| formula | space group | case | method | remark | result | lab value |
|---|---|---|---|---|---|---|
| Al2B4N5P | R3 | - | B3PW91 | - | calculated energy gap 4.98 eV | - |
| Al3P2As | P-4m2 | - | PBEsol | without LO-TO splitting | highest phonon wavenumber at q = 0 (without LO–TO splitting) 462 cm⁻¹ | - |
| LaTiPt2Ge2 | P-3m1 | - | r2SCAN | - | c-axis resistivity scaling figure of merit (ρ_0λ) 15.67 10⁻¹⁶ Ω m² | - |
| Mg6Ga3Si2Ge | C2 | -0.8% biaxial strain in the (001) plane | LDA | - | DOS near E_F (about ±0.4 eV) 0.217 states/eV per atom | - |
| Sc2MnFeAu8 | I4/mmm, #139 | - | PBEsol | without LO-TO splitting | highest phonon wavenumber at q = 0 (without LO–TO splitting) 256 cm⁻¹ | - |
| Bi5SbWO12 | P1, #1 | (010) biaxial strain, ε = +1.5% | DD-PBE0 | - | calculated direct band gap 3.626 eV | - |
| ordered Si0.25Ge0.75N | Pm, #6 | - | PET-OMat-S (machine-learned potential) | - | formation energy -0.23 eV per atom | - |
| cobalt cyanamide | P63/mmc, #194 | - | vdW-DF2 | - | atomic volume 9.7 A^3/atom | - |
| ZnSiO3 | Ibam | - | r2SCAN | - | total (electronic + ionic) dielectric constant 5.4 | - |
| Ti3VSi2 | Cmmm, #65 | - | r2SCAN | - | atomic volume 14.6 A^3/atom | - |
| Ag5H3F2 | C2/m | - | HSE06 | - | DOS near E_F (about ±0.2 eV) 0.085 states/eV per atom | - |
| LaZn4In | Cmmm | - | HSE06 | - | atomic volume 19.9 A^3/atom | - |
| TiNiSi2 | P4/nmm | - | OFR2 | - | DOS near E_F (about ±0.2 eV) 0.719 states/eV per atom | - |
| CaOs2As2 | I4/mmm, #139 | - | PET-OMat-S (machine-learned potential) | - | bulk elastic modulus 81 GPa | - |
| RbScTe2 | R-3m, #166 | - | PBEsol | - | bulk elastic modulus 33 GPa | - |
| stannic oxide | Pbca, #61 | - | PBEsol | without LO-TO splitting | highest phonon wavenumber at q = 0 (without LO–TO splitting) 734 cm⁻¹ | SnO2 (rutile, P42/mnm): highest zone-centre phonon = 776 cm⁻¹ (single crystal, B2g, Raman) |
| In2P2S2Te5Se | P1 | -0.5% uniaxial strain along [010] | r2SCAN | - | E_strained − E_unstrained 0.066 meV per atom; uniaxial normal stress (compression negative) -0.133 GPa | - |
| BaMg2P2 | Fddd, #70 | - | r2SCAN | - | bulk elastic modulus 54 GPa | - |
| Al3BN2Sb2 | P3m1 | - | PBEsol | - | lowest optical-branch frequency at the BZ center (negative for an imaginary mode) 22.75 cm⁻¹ | - |
| RbCu2VS4 | Ama2, #40 | - | r2SCAN | without LO-TO splitting | highest phonon wavenumber at q = 0 (without LO–TO splitting) 484 cm⁻¹ | - |
| BeMg3Se2Te2 | Pmm2, #25 | - | HSE12s | - | calculated energy gap 2.91 eV | - |
| rhombohedral graphite (carbon) | - | under uniaxial strain of +2% in the [11-20] direction | r²SCAN+rVV10 | - | c lattice constant 10.05 Å; theoretical density 2.244 g/cc; avg. NN distance r_NN 1.417 Å; minimum first-shell distance around C 1.417 Å; d_max from C to its first coordination shell 1.436 Å; average strain perpendicular to the loading direction -0.067 % | unstrained C (graphite 3R, R-3m): a = 2.46, c = 10.03 Å; unstrained C (phase not stated): density = 3.52 g/cm³ (single crystal, 298 K, listed as crystal) |
| YInSc2Ga2N6 | Cm, #8 | - | RS-DDH | - | calculated energy gap 2.67 eV | - |
| GaSbTa2O8 | P2, #3 | - | PBEsol | doubtful: the cell and its end members may not have kept one structure | formation energy referenced to the Pnc2 phases of SbTaO4 and GaTaO4 29.28 meV per atom | - |